Calculated properties

r²SCAN+rVV10 predicts that a P-6m2 NbN(10-10)/Cmc2<sub>1</sub> BaZnF<sub>4</sub>(010) stack has a minimum distance across the interface d<sub>min</sub> of 2.43 Å and an interface dipole barrier of 0.96 eV.
HSE06 + SOC gives Cd0.3125Mg0.6875S0.0625Se0.9375/Cd0.5Mg0.5S0.4375Se0.5625 on InP(001) a conduction band lineup (Cd<sub>0.5</sub>Mg<sub>0.5</sub>S<sub>0.4375</sub>Se<sub>0.5625</sub> measured from Cd<sub>0.3125</sub>Mg<sub>0.6875</sub>S<sub>0.0625</sub>Se<sub>0.9375</sub>) of -0.214 eV, a valence band lineup (Cd<sub>0.3125</sub>Mg<sub>0.6875</sub>S<sub>0.0625</sub>Se<sub>0.9375</sub> measured from Cd<sub>0.5</sub>Mg<sub>0.5</sub>S<sub>0.4375</sub>Se<sub>0.5625</sub>) of 0.107 eV, a theoretical band gap of Cd<sub>0.3125</sub>Mg<sub>0.6875</sub>S<sub>0.0625</sub>Se<sub>0.9375</sub> of 2.717 eV and a theoretical band gap of Cd<sub>0.5</sub>Mg<sub>0.5</sub>S<sub>0.4375</sub>Se<sub>0.5625</sub> of 2.609 eV.
r²SCAN+rVV10 gives Fd-3m C(110) on R-3m Ge4As2Te7(0001) a minimum distance across the interface d<sub>min</sub> of 2.11 Å.
hybrid DFT (HSE06) predicts that F-43m CuBr(110) on P-4m2 InGaAs2(112) [zincblende (110)] (remark: not checked against measurements) has a valence band lineup (CuBr measured from InGaAs<sub>2</sub>) of -0.45 eV and a conduction band lineup (CuBr measured from InGaAs<sub>2</sub>) of 1.14 eV.